DFT results

- amorphous Ta₂O₅ at an OH density of 4.7 per nm² on which Ru(cymene)(chd) has bound as O-Ru(cymene)(chd·H)* by taking H from a surface O-H*, reaction Ru(cymene)(chd·H)* + H2 → RuH(cymene)(chd·H)* + H* (with that H on an atom that held the fragment), 1.27 nm² cell: ωB97M-V//r²SCAN+rVV10 (remark: not checked against measurements; a product has no bond to the surface, and might desorb; one patch of a glass that a learned potential made; other bonds change too; the slab has a lower form) reaction energy with the products still adsorbed, referenced to the separated reactants -0.45 eV